Computed values

With PBEsol on HSE06 geometries, we obtain for the Ta interstitial in β-silicon nitride [P6₃/m, #176] (charge -2, spin 1/2, about C1 symmetry, nucleus: Si with 4 N at 1.80 to 1.95 Å and 1 Ta at 2.46 Å, 2.46 Å from the atom with the most spin) (remark: a lower, rearranged state exists) a spin density integrated over the atom's Voronoi cell of 0.011 electrons.
With PBEsol on HSE06 geometries, we obtain for a complex of the C interstitial and a substitutional Au impurity in diamond cubic silicon (charge -2, spin 1/2, about Cs symmetry, nucleus: Si with 1 C at 1.86 Å, 3 Si at 2.30 to 2.49 Å and 1 Au at 2.42 Å, 1.86 Å from the atom with the most spin) (remark: another electronic state than HSE06's) a spin density integrated over the atom's Voronoi cell of 0.018 electrons.
With r²SCAN on HSE06 geometries, we obtain for Si-site Cu in 4H-silicon carbide [P6₃mc, #186] (4H polytype, charge -2, spin 1/2, on the hexagonal site of Si, about Cs symmetry, nucleus: Si with 4 C at 1.81 to 1.91 Å, 3.08 Å from the atom with the most spin, mean of 2 alike) a spin density integrated over the atom's Voronoi cell of 0.004 electrons.
Calculations on a complex of the H interstitial and O-site F in baddeleyite-type hafnia (charge -1, spin 1/2, on the O site with 3 Hf at a mean 2.08 Å, about C1 symmetry, nucleus: F with 1 H at 2.14 Å and 3 Hf at 2.18 to 2.27 Å, part of the defect, 2.19 Å from the atom with the most spin) with HSE06 (remark: this charge is never the stable one) yield a spin density integrated over the atom's Voronoi cell of 0.007 electrons and a p-orbital spin population in the atom's PAW sphere of 0.001 electrons.